Within DFT-r2SCAN, interstitial H at the coincidence interface of B20 CoSi(001) with bcc Ta(110) (preferred site, one solute per 1.15 nm², interface cell of 6:15 surface cells, relative rotation 1°, strain applied to Ta 2.7% and -3.2%) (remark: an idealized interface, with no sites tried inside the Ta; the host has moments that may be an artifact; the interface was relaxed in a higher electronic state) is found to have a shortest H-Ta distance from the solute of 1.95 Å, a Bader charge of the H solute of -0.70 e and a Voronoi volume of the H solute of 10.6 Å³.